Calculated properties

Within r²SCAN+rVV10 shifted to the HSE06 gap, C$_{23}$H$_{27}$N$_3$O$_3$S (P1, no. 1) is found to have an optical absorption coefficient for vertical transitions at a wavelength of 589 nm of 14 per μm and an ideal solar conversion efficiency of a 0.5 micron thick PV cell without phonon-assisted absorption of 16.6 %. Mn in an interstitial position in zinc-blende GeSi (F-43m, no. 216) was studied in HSE06, where its zero-phonon line for electron capture in charge state +2 equals 0.73 eV, its relaxation energy for electron capture in charge state +2 equals 0.10 eV, its average vibrational quantum for electron capture by a centre of charge +2 equals 34 meV, its photoluminescence peak energy for radiative recombination of a conduction-band electron with the defect in charge state +2 equals 0.63 eV and its spectral width of the emission at room temperature (e⁻ capture, initial q = +2) equals 0.18 eV.